{"compound": "NbAs₂(201̄) [C2/m] with a Sn(100) [I4₁/amd] overlayer, coincidence cell 3", "method": "r²SCAN+rVV10", "ideal work of separation [J/m²]": 1.30, "shortest distance across the interface [Å]": 2.70, "CPD [eV]": -1.02}
{"compound": "Fm-3m CaS(100) on Fm-3m CaTe(100)", "method": "r²SCAN+rVV10", "ideal work of separation [J/m²]": 0.357, "shortest distance across the interface [Å]": 2.94, "interface dipole potential step ΔV [eV]": -0.194}
{"compound": "ScAl₃N₄(010) [Cm] [wurtzite (11-20)] with a Ti₂O₃(011̄2) [R3̄c] overlayer", "method": "r²SCAN+rVV10", "remark": "this method failed a lab check: work of separation", "ideal work of separation [J/m²]": 2.82}
{"compound": "Pm-3n Nb3Ge(110) on Pm-3m YZn(110)", "method": "r²SCAN+rVV10", "ideal work of separation [J/m²]": 3.06, "shortest distance across the interface [Å]": 2.72, "CPD [eV]": -0.0694}
{"compound": "Ca₂Ga₂O₅(110) [Ima2] with a Ta(110) [Im3̄m] overlayer", "method": "r²SCAN+rVV10", "remark": "this method failed a lab check: work of separation", "ideal work of separation [J/m²]": 1.75}
{"compound": "Mg₃P₂(110) [Ia3̄] with an Al(110) [Fm3̄m] overlayer", "method": "r²SCAN+rVV10", "remark": "this method failed a lab check: work of separation", "ideal work of separation [J/m²]": 1.02}
{"compound": "Fm-3m Rb2TeCl6(111) on P42/nmc HfO2(101)", "method": "r²SCAN+rVV10", "ideal work of separation [J/m²]": 0.466, "shortest distance across the interface [Å]": 2.76, "interface dipole potential step ΔV [eV]": -1.43}
{"compound": "TiN(100) [Fm3̄m] with a Zn(0001) [P6₃/mmc] overlayer", "method": "r²SCAN+rVV10", "ideal work of separation [J/m²]": 1.07, "shortest distance across the interface [Å]": 2.17, "CPD [eV]": 1.44}
{"compound": "SrF₂(111) [Fm3̄m] with a RbYS₂(0001) [R3̄m] overlayer", "method": "r²SCAN+rVV10", "ideal work of separation [J/m²]": 0.209, "shortest distance across the interface [Å]": 3.01, "interface dipole potential step ΔV [eV]": -0.403}
{"compound": "Mg₂Sn(111) [Fm3̄m] with a RuGa₂(001) [Fddd] overlayer", "method": "r²SCAN+rVV10", "ideal work of separation [J/m²]": 1.70, "shortest distance across the interface [Å]": 2.66, "interface dipole potential step ΔV [eV]": 1.32}
{"compound": "HoTe(100) [Fm3̄m] with a Ta₂C(101̄0) [P3̄m1] overlayer", "method": "r²SCAN+rVV10", "ideal work of separation [J/m²]": 2.86, "shortest distance across the interface [Å]": 2.25, "CPD [eV]": 1.97}
{"compound": "Im-3m Na(110) on Fd-3m LaRh2(111)", "method": "r²SCAN+rVV10", "ideal work of separation [J/m²]": 1.19, "shortest distance across the interface [Å]": 2.83, "CPD [eV]": -0.149}
{"compound": "Ba₂ZnN₂(110) [I4/mmm] with a PtIn₂(110) [Fm3̄m] overlayer", "method": "r²SCAN+rVV10", "remark": "this method failed a lab check: work of separation", "ideal work of separation [J/m²]": 0.845}
{"compound": "Pnma PrScO3(001) on Fd-3m Ge(110), fit 2", "method": "r²SCAN+rVV10", "ideal work of separation [J/m²]": 1.45, "shortest distance across the interface [Å]": 1.92, "interface dipole potential step ΔV [eV]": -1.71}
{"compound": "Cu₃TaTe₄(100) [P4̄3m] with a TiN(100) [Fm3̄m] overlayer", "method": "r²SCAN+rVV10", "remark": "this method failed a lab check: work of separation", "ideal work of separation [J/m²]": 0.958}
{"compound": "InAs(110) [F4̄3m] with a TaC(100) [Fm3̄m] overlayer, coincidence cell 2", "method": "r²SCAN+rVV10", "remark": "this method failed a lab check: work of separation", "ideal work of separation [J/m²]": 0.816}
{"compound": "Pbcn W2C(111) on P21/c HfO2(111)", "method": "r²SCAN+rVV10", "remark": "this method failed a lab check: work of separation", "ideal work of separation [J/m²]": 2.52}
{"compound": "Cu₂CdSiTe₄(001) [I4̄2m] with a NiSb(101̄1) [P6₃/mmc] overlayer", "method": "r²SCAN+rVV10", "remark": "this method failed a lab check: work of separation", "ideal work of separation [J/m²]": 1.08}
{"compound": "ZnS(111)A [F4̄3m] with a Cu₂MgSiSe₄(010) [Pmn2₁] overlayer", "method": "r²SCAN+rVV10", "ideal work of separation [J/m²]": 0.525, "shortest distance across the interface [Å]": 2.32, "interface dipole potential step ΔV [eV]": 0.254}
{"compound": "Cs₂Se₃(010) [Cmc2₁] with a NaCl(100) [Fm3̄m] overlayer", "method": "r²SCAN+rVV10", "ideal work of separation [J/m²]": 0.244, "shortest distance across the interface [Å]": 3.15, "interface dipole potential step ΔV [eV]": 0.954}
{"compound": "Bi₂S₃(100) [Pnma] with a W(110) [Im3̄m] overlayer", "method": "r²SCAN+rVV10", "remark": "this method failed a lab check: work of separation", "ideal work of separation [J/m²]": 2.75}
{"compound": "Nb₂Se₉(010) [P1̄] with an YInO₃(112̄0) [P6₃cm] overlayer", "method": "r²SCAN+rVV10", "ideal work of separation [J/m²]": 0.776, "shortest distance across the interface [Å]": 1.75, "interface dipole potential step ΔV [eV]": -1.13}
{"compound": "I4/mmm MoSi2(001) on P63/mmc Ru(0001)", "method": "r²SCAN+rVV10", "ideal work of separation [J/m²]": 4.84, "shortest distance across the interface [Å]": 2.30, "CPD [eV]": -0.545}
{"compound": "Cu(111) [Fm3̄m] with a Ta₂Ni(211) [I4/mcm] overlayer, coincidence cell 4", "method": "r²SCAN+rVV10", "ideal work of separation [J/m²]": 4.17, "shortest distance across the interface [Å]": 2.38, "CPD [eV]": -0.691}